Computed values

* the gas-phase reaction AlCl2(iPr-amd) → AlCl2 + iPr-amd, iPr-amd: N,N'-diisopropylacetamidinato: r2SCAN-D4//PBE0-D3(BJ) (remark: not checked against measurements) bond dissociation enthalpy at 298 K 501.8 kJ mol⁻¹